{"compound": "BN(100) (F4̄3m) contacted by Co₂Si(100) (Pnma)", "method": "r²SCAN+rVV10 with HSE06 band edges", "remark": "this method failed a lab check: a barrier's change between two metals on one substrate", "electron Schottky barrier [eV]": 4.25, "hole Schottky barrier [eV]": 1.54}
{"compound": "Fm-3m PrH2(110) on Fm-3m SrO(100)", "method": "r²SCAN+rVV10 with HSE06 band edges", "remark": "this method failed a lab check: a barrier's change between two metals on one substrate; 4f levels left out", "electron Schottky barrier [eV]": 0.834, "hole Schottky barrier [eV]": 3.94}
{"compound": "PtSe₂ monolayer/IrTe₂ interface", "method": "r²SCAN+rVV10 with HSE06 band edges", "remark": "this method failed a lab check: a barrier's change between two contacts, against spectra", "electron Schottky barrier [eV]": 0.792, "hole Schottky barrier [eV]": 0.950}
{"compound": "ZrO₂(001) (P4₂/nmc) contacted by Ir(100) (Fm3̄m), fit 2", "method": "r²SCAN+rVV10 with HSE06 band edges", "remark": "this method failed a lab check: a barrier's change between two metals on one substrate", "electron Schottky barrier [eV]": 1.89, "hole Schottky barrier [eV]": 3.80}
{"compound": "CsCl(110) (Pm3̄m) contacted by Au(110) (Fm3̄m)", "method": "r²SCAN+rVV10 with HSE06 band edges", "remark": "this method failed a lab check: a barrier's change between two metals on one substrate", "electron Schottky barrier [eV]": 3.27, "hole Schottky barrier [eV]": 3.32}
{"compound": "I4/mmm ZrAl3(001) on F-43m ZnS(110)", "method": "r²SCAN+rVV10 with HSE06 band edges", "remark": "this method failed a lab check: a barrier's change between two metals on one substrate", "electron Schottky barrier [eV]": 1.22, "hole Schottky barrier [eV]": 2.18}
{"compound": "Pm-3m NdCd(100) on I4/mmm SnF4(001)", "method": "r²SCAN+rVV10 with HSE06 band edges", "remark": "this method failed a lab check: a barrier's change between two metals on one substrate; 4f levels left out", "electron Schottky barrier [eV]": 0.0193, "hole Schottky barrier [eV]": 5.52}
{"compound": "LuTaO₄(010) (P2/c) contacted by Au(111) (Fm3̄m)", "method": "r²SCAN+rVV10 with HSE06 band edges", "remark": "this method failed a lab check: a barrier's change between two metals on one substrate", "electron Schottky barrier [eV]": 1.74, "hole Schottky barrier [eV]": 3.97}
{"compound": "C2/m Ni3Sn4(001) on R-3 In6WO12(11-20)", "method": "r²SCAN+rVV10 with HSE06 band edges", "remark": "this method failed a lab check: a barrier's change between two metals on one substrate", "electron Schottky barrier [eV]": 0.670, "hole Schottky barrier [eV]": 3.05}
{"compound": "CuAlO₂(011̄2) (R3̄m) contacted by Co(110) (Fm3̄m)", "method": "r²SCAN+rVV10 with HSE06 band edges", "remark": "this method failed a lab check: a barrier's change between two metals on one substrate", "electron Schottky barrier [eV]": 1.64, "hole Schottky barrier [eV]": 1.85}
{"compound": "Pmmn Cu3Sn(100) on F-43m AlP(110)", "method": "r²SCAN+rVV10 with HSE06 band edges", "remark": "this method failed a lab check: a barrier's change between two metals on one substrate", "electron Schottky barrier [eV]": 0.630, "hole Schottky barrier [eV]": 1.64}
{"compound": "ZnGa₂Te₄(100) (I4̄) contacted by Au(100) (Fm3̄m)", "method": "r²SCAN+rVV10 with HSE06 band edges", "remark": "this method failed a lab check: a barrier's change between two metals on one substrate", "electron Schottky barrier [eV]": 1.01, "hole Schottky barrier [eV]": 0.533}